1. Ag1 Au3 In1 in P3m1, #156, +2% biaxial strain in the (0001) plane, other dimensions held: LDA density of states within about 0.2 eV of the Fermi level 0.323 states/eV per atom, energy relative to the unstrained cell 12.45 meV/atom, mean in-plane stress, positive in tension 4.960 GPa
2. Na1 S1 Se1 Ti1 in Pmm2, #25, +3% biaxial strain in the (001) plane: LDA density of states within about 0.2 eV of the Fermi level 0.776 states/eV per atom, spin polarisation near the Fermi level 61.10 %, largest spin moment on one atom 0.739 μB, energy relative to the unstrained cell 4.503 meV/atom, mean in-plane stress, positive in tension 1.124 GPa
3. Co3In2S2 in R-3m, +2.25% shear strain between [0001] and [11-20]: PBEsol density of states within about 0.2 eV of the Fermi level 0.717 states/eV per atom, energy relative to the unstrained cell 1.209 meV/atom, shear stress 1.144 GPa
4. Fe2 La1 O6 Sb1 in R32, #155: r2SCAN density of states within about 0.2 eV of the Fermi level 0.343 states/eV per atom, spin polarisation near the Fermi level -34.29 %, largest spin moment on one atom 3.785 μB
5. Ag6 C1 Te1 in P-6m2, #187: LAK density of states within about 0.2 eV of the Fermi level 0.232 states/eV per atom
6. N5 Nb3 Ta1 V1 in Cm, #8, -3.6% biaxial strain in the (001) plane: PBEsol density of states within about 0.2 eV of the Fermi level 0.138 states/eV per atom, energy relative to the unstrained cell 66.42 meV/atom, mean in-plane stress, positive in tension -30.35 GPa
7. ordered Hf0.5Zr0.5 in P-6m2, #187, +2% biaxial strain in the (0001) plane, other dimensions held: r2SCAN density of states within about 0.2 eV of the Fermi level 0.758 states/eV per atom, mean Fermi velocity 3.850 10⁵ m/s, energy relative to the unstrained cell 13.13 meV/atom, mean in-plane stress, positive in tension 4.525 GPa
8. ThCr2Si2-type LaCo2Si2: revPBE density of states within about 0.2 eV of the Fermi level 0.818 states/eV per atom
9. double perovskite Ba2CoMoO6, +1% biaxial strain in the (001) plane: r2SCAN (remark: doubtful: the cells may differ in a second way, such as a distortion that only some of them made, so their differences needn't come from the stated change) density of states within about 0.2 eV of the Fermi level 0.289 states/eV per atom, energy relative to the unstrained cell -7.045 meV/atom, mean in-plane stress, positive in tension 0.181 GPa
10. fcc Fe in Fm-3m: r2SCAN (remark: not the ground state) density of states within about 0.2 eV of the Fermi level 0.792 states/eV per atom, mean Fermi velocity 4.501 10⁵ m/s, spin polarisation near the Fermi level -66.82 %, largest spin moment on one atom 2.925 μB; vs experimental value: ordered moment 0.7 μB (γ, for Fe, neutron diffraction)
11. Ru1 W1 in P4/mmm, #123: PBEsol density of states within about 0.2 eV of the Fermi level 0.987 states/eV per atom, mean Fermi velocity 5.993 10⁵ m/s
12. Mo1 Re1 S4, isolated sheet, -0.8% biaxial strain in its plane: PBE density of states within about 0.2 eV of the Fermi level 0.521 states/eV per atom, energy relative to the unstrained cell 1.090 meV/atom, mean in-plane stress, positive in tension -0.868 N/m
13. Pb1 Si3 in C2/m, #12, on the lattice of SnSi3: r2SCAN (remark: doubtful) density of states within about 0.2 eV of the Fermi level 0.030 states/eV per atom
14. Co1 Fe4 Mn3 in C2/m, #12, +1% uniaxial strain along [100]: PBEsol density of states within about 0.2 eV of the Fermi level 0.979 states/eV per atom, spin polarisation near the Fermi level 45.61 %, largest spin moment on one atom 2.381 μB, energy relative to the unstrained cell 1.021 meV/atom, uniaxial stress, positive in tension 3.078 GPa
15. Au2InGaO4 in C2/m: PBEsol density of states within about 0.2 eV of the Fermi level 0.144 states/eV per atom
16. anti-CdI2-type dititanium monoxide, +1.5% biaxial strain in the (0001) plane, other dimensions held: PBEsol density of states within about 0.2 eV of the Fermi level 0.374 states/eV per atom, energy relative to the unstrained cell 7.122 meV/atom, mean in-plane stress, positive in tension 6.301 GPa
17. AlCu in R-3m: PBE density of states within about 0.2 eV of the Fermi level 0.318 states/eV per atom
18. rock-salt ScSb in Fm-3m: PBEsol density of states within about 0.2 eV of the Fermi level 0.185 states/eV per atom, mean Fermi velocity 6.923 10⁵ m/s, melting point 1859 K
19. hexagonal tungsten mononitride in P-6m2, #187, +1% uniaxial strain along [1-100]: r2SCAN density of states within about 0.2 eV of the Fermi level 0.493 states/eV per atom, mean Fermi velocity 7.272 10⁵ m/s, energy relative to the unstrained cell 1.604 meV/atom, uniaxial stress, positive in tension 5.369 GPa
20. Pt1 Te1 in R-3m, #166, +1% biaxial strain in the (0001) plane: vdW-DF-cx density of states within about 0.2 eV of the Fermi level 0.521 states/eV per atom, mean Fermi velocity 7.373 10⁵ m/s, energy relative to the unstrained cell 2.696 meV/atom, mean in-plane stress, positive in tension 1.546 GPa
21. Au1 Sb1 Se2 in R3m, #160, on the lattice of AuSbTe2: PBEsol density of states within about 0.2 eV of the Fermi level 0.293 states/eV per atom, mean Fermi velocity 3.860 10⁵ m/s
22. Mo1 P3 Ta1 W1 in P3m1, #156: PBE density of states within about 0.2 eV of the Fermi level 0.444 states/eV per atom
23. Mo1 Nb1 in Pm-3m, #221: LDA density of states within about 0.2 eV of the Fermi level 0.581 states/eV per atom, mean Fermi velocity 8.597 10⁵ m/s, Drude plasma energy (mean over directions) 8.569 eV, resistivity times mean free path, ρλ (mean over directions) 6.173 10⁻¹⁶ Ω m²
24. AgSn2As2 in R-3m: AM05 density of states within about 0.2 eV of the Fermi level 0.354 states/eV per atom
25. Ag1 Pt3 in Cmmm, #65, -1.5% uniaxial strain along [001]: r2SCAN density of states within about 0.2 eV of the Fermi level 0.793 states/eV per atom
26. Cu1 Pt1 Sn2 in P-3m1, #164, +2% biaxial strain in the (0001) plane, other dimensions held: LDA density of states within about 0.2 eV of the Fermi level 0.379 states/eV per atom, mean Fermi velocity 9.129 10⁵ m/s, energy relative to the unstrained cell 11.00 meV/atom, mean in-plane stress, positive in tension 4.666 GPa
27. C1 Ge3 in P2/m, #10: PBEsol density of states within about 0.2 eV of the Fermi level 0.161 states/eV per atom
28. ordered Hf0.25Zr0.25Ti0.5Si in Pm, #6, +1% biaxial strain in the (001) plane: PBEsol density of states within about 0.2 eV of the Fermi level 0.296 states/eV per atom
29. B4 Fe1 Mn1 W4 in P4/m, #83: LDA density of states within about 0.2 eV of the Fermi level 0.556 states/eV per atom, spin polarisation near the Fermi level -8.19 %, largest spin moment on one atom 1.440 μB
30. Bi1 Pb1 in C2/m, #12: r2SCAN density of states within about 0.2 eV of the Fermi level 0.532 states/eV per atom
31. half-Heusler ErNiSb in F-43m, #216, -2.25% biaxial strain in the (001) plane, other dimensions held: LDA (remark: doubtful) density of states within about 0.2 eV of the Fermi level 3.870 states/eV per atom
32. In2Cu in Fm-3m: r2SCAN density of states within about 0.2 eV of the Fermi level 0.317 states/eV per atom, mean Fermi velocity 13.25 10⁵ m/s